| Compound | Space group | Theory | Energy of formation [eV per atom] |
|---|---|---|---|
| KAuO | I4/mmm | rev-vdW-DF2 | -0.94 |
| NaPF6 | R-3, no. 148 | hybrid DFT (HSE06) | -2.89 |
| Ba5Rh5Ga | Amm2 | DFT (r2SCAN) | -0.30 |
| Pd2Se3S | P-1, no. 2 | r2SCAN+rVV10 | -0.31 |
| LiRh2NbO6 | C2/m, no. 12 | DFT (r2SCAN) | -1.69 |
| LiNiFeO4 | C2/m, no. 12 | DFT (r2SCAN) | -1.50 |
| NaTi2SbO6 | P4mm, no. 99 | r2SCAN+U | -2.63 |
| La2CuFeO6 | R-3, no. 148 | r2SCAN+U | -2.60 |
| rock-salt ZrS | - | DFT (r2SCAN) | -1.56 |
| Li2MgW2O8 | P-1, no. 2 | DFT (r2SCAN) | -2.53 |
| WMn3B4 | Cm | DFT (PBE) | -0.41 |
| K2CaP4O12 | I-4 | DFT (r2SCAN) | -2.59 |
| NbV3O6 | R-3, no. 148 | r2SCAN+U | -2.59 |
| Sr3V2O8 | R-3m, no. 166 | DFT (PBE) | -2.87 |
| BaCaI3 | Cmc21 | r2SCAN+rVV10 | -1.73 |
| ErCo2B2 | I4/mmm, no. 139 | DFT (PBE) | -0.59 |
| BaCo4S4 | I4/m, no. 87 | DFT (r2SCAN) | -0.72 |
| Pb(VO)2(PO4)2 | P21/c, no. 14 | r2SCAN+U | -2.41 |
| K3LuF6 | Fm-3m, no. 225 | DFT (r2SCAN) | -3.49 |
| RaAg2SnSe4 | I222, no. 23 | r2SCAN+rVV10 | -0.84 |
| LaCr12B6 | C2/m | DFT (r2SCAN) | -0.03 |
| BaMg5Sb4 | Pmmn, no. 59 | r2SCAN+rVV10 | -0.69 |
| AlOF | Pmn21, no. 31 | DFT (r2SCAN) | -3.47 |
| Li3LaO | P4/nmm | DFT (r2SCAN) | -1.21 |
| Ba4Mn3N6 | Pbcn | DFT (r2SCAN) | -0.83 |
| Al3BC | R3m, no. 160 | DFT (r2SCAN) | -0.15 |
| Be2Ga2O5 | C2221, no. 20 | DFT (r2SCAN) | -2.33 |
| Na3(BF4)I2 | Cmc21, no. 36 | DFT (PBE) | -2.25 |
| BaAuPb | P63/mmc, no. 194 | DFT (r2SCAN) | -0.72 |
| Zr6B2S7 | P-31m, no. 162 | DFT (PBE) | -1.29 |
| Au2O2(NO3) | C2/m, no. 12 | r2SCAN+rVV10 | -0.03 |
| Pb2CdBr6 | P-3 | optB86b-vdW | -0.88 |